With hybrid DFT (HSE06), we obtain for a Pb atom occupying a Sr lattice site in cubic strontium titanium oxide (space group Pm-3m, no. 221) a shortest Pb–O separation, defect charge 0 of 2.65 Å and a magnitude of the Pb displacement from its lattice site for defect charge 0 of 0.05 Å.
Calculations on a Pb atom occupying a Ga lattice site in α-gallia with hybrid DFT (HSE06) yield a shortest Pb–O separation, defect charge +1 of 2.04 Å, a magnitude of the Pb displacement from its lattice site for defect charge +1 of 0.08 Å, a shortest Pb–O separation, defect charge -1 of 2.23 Å and a magnitude of the Pb displacement from its lattice site for defect charge -1 of 0.41 Å.
With DFT (r2SCAN), we obtain for a Pb atom occupying an Y lattice site in C-type yttrium(III) oxide (Wyckoff 8a site, 6-fold coordinated by O, mean neighbour distance 2.28 Å) a shortest Pb–O separation, defect charge +1 of 2.21 Å, a magnitude of the Pb displacement from its lattice site for defect charge +1 of 0.00 Å, a shortest Pb–O separation, defect charge -2 of 2.51 Å, a magnitude of the Pb displacement from its lattice site for defect charge -2 of 0.33 Å, a shortest Pb–O separation, defect charge -3 of 2.48 Å and a magnitude of the Pb displacement from its lattice site for defect charge -3 of 0.61 Å.
Calculations on a Pb atom occupying a Zn lattice site in indium gallium zinc oxide (space group R3m, no. 160) with DD-RSH-CAM yield a shortest Pb–O separation, defect charge +2 of 2.04 Å, a magnitude of the Pb displacement from its lattice site for defect charge +2 of 0.03 Å, a shortest Pb–O separation, defect charge +1 of 2.15 Å, a magnitude of the Pb displacement from its lattice site for defect charge +1 of 0.04 Å, a shortest Pb–O separation, defect charge 0 of 2.26 Å and a magnitude of the Pb displacement from its lattice site for defect charge 0 of 0.12 Å.